DFT results

| crystal | functional | remark | lattice thermal conductivity κL at 300 K [W/m·K] |
|---|---|---|---|
| amorphous Co–Ta (81 at.% Co and 19 at.% Ta) | r2SCAN | a learned potential made the glass; this method failed its lab check | 0.66 |
| amorphous Co74P18Zr8 | r2SCAN | a learned potential made the glass; this method failed its lab check | 0.77 |
| amorphous Fe–Ta–B (68 at.% Fe, 6 at.% Ta and 26 at.% B) | r2SCAN | a learned potential made the glass; this method failed its lab check | 0.76 |
| amorphous Co68Nb18Fe14 | r2SCAN | a learned potential made the glass; some cells are partly ordered; this method failed its lab check | 0.90 |
| amorphous Fe67Co17P11W5 | r2SCAN | a learned potential made the glass; some cells are partly ordered; this method failed its lab check | 0.83 |
| amorphous Ta–Co–Al–Si (61 at.% Ta, 22 at.% Co, 9 at.% Al and 8 at.% Si) | r2SCAN | a learned potential made the glass; some cells are partly ordered; this method failed its lab check | 0.46 |
| amorphous Co–Sc–B (73 at.% Co, 5 at.% Sc and 22 at.% B) | r2SCAN | a learned potential made the glass; this method failed its lab check | 0.89 |
| amorphous W56Co39Si5 | r2SCAN | a learned potential made the glass; some cells are partly ordered; this method failed its lab check | 0.52 |
| amorphous Fe–Co–Ta (73 at.% Fe, 15 at.% Co and 12 at.% Ta) | r2SCAN | a learned potential made the glass; some cells are partly ordered; this method failed its lab check | 0.72 |
| amorphous Ni–Co–Ta (55 at.% Ni, 34 at.% Co and 11 at.% Ta) | r2SCAN | a learned potential made the glass; some cells are partly ordered; this method failed its lab check | 0.82 |
| amorphous W–Co–B (58 at.% W, 5 at.% Co and 37 at.% B) | r2SCAN | a learned potential made the glass; this method failed its lab check | 0.52 |
| amorphous Ni–La–P (82 at.% Ni, 12 at.% La and 6 at.% P) | r2SCAN | a learned potential made the glass; this method failed its lab check | 0.63 |
| amorphous Co–Ni–Hf (59 at.% Co, 22 at.% Ni and 19 at.% Hf) | r2SCAN | a learned potential made the glass; some cells are partly ordered; this method failed its lab check | 0.63 |
| amorphous Co–B (83 at.% Co and 17 at.% B) | r2SCAN | a learned potential made the glass; some cells are partly ordered; this method failed its lab check | 1 |
| amorphous Fe–Co–B (70 at.% Fe, 5 at.% Co and 25 at.% B) | r2SCAN | a learned potential made the glass; this method failed its lab check | 0.89 |
| amorphous Mo–Fe–N (76 at.% Mo, 15 at.% Fe and 9 at.% N) | r2SCAN | a learned potential made the glass; some cells are partly ordered; this method failed its lab check | 0.74 |
| amorphous Fe–Zr–B (61 at.% Fe, 15 at.% Zr and 24 at.% B) | r2SCAN | a learned potential made the glass; this method failed its lab check | 0.73 |
| amorphous Fe70B30 | r2SCAN | a learned potential made the glass; this method failed its lab check | 0.87 |
| amorphous Co–Hf–Si–B (73 at.% Co, 6 at.% Hf, 5 at.% Si and 16 at.% B) | r2SCAN | a learned potential made the glass; this method failed its lab check | 0.79 |
| amorphous Co–Cr–P (76 at.% Co, 12 at.% Cr and 12 at.% P) | r2SCAN | a learned potential made the glass; this method failed its lab check | 0.89 |
| amorphous Fe–Ga–B (59 at.% Fe, 6 at.% Ga and 35 at.% B) | r2SCAN | a learned potential made the glass; this method failed its lab check | 0.82 |
| amorphous Co37Fe30P22Nb11 | r2SCAN | a learned potential made the glass; this method failed its lab check | 0.78 |
| amorphous Co–Zr–Si (78 at.% Co, 11 at.% Zr and 11 at.% Si) | r2SCAN | a learned potential made the glass; this method failed its lab check | 0.84 |
| amorphous Co–Fe–Ga–B (55 at.% Co, 22 at.% Fe, 8 at.% Ga and 15 at.% B) | r2SCAN | a learned potential made the glass; this method failed its lab check | 0.94 |